Pb2TiFeO6 (P4/mmm) / PBEsol / mean density of states in a window of roughly ±0.2 eV centred on EF 0.177 states/eV per atom / spin polarization near EF -52.29 % / Hill shear modulus 90.85 GPa / Young's modulus E in the Hill approximation 231.8 GPa / C11 266.4 GPa / C12 117.2 GPa